First-principles data

| crystal | method | remark | log10 of the backward rate constant in s⁻¹ (300 °C, per site at unit coverages) |
|---|---|---|---|
| RhCl(CO)2* + B* → Rh(CO)2* + BCl* step on the (111) surface of Rh | harmonic transition-state theory on rev-vdW-DF2 | this method missed its lab check on barriers; a ligand is bound by another atom than usual | 4.9 |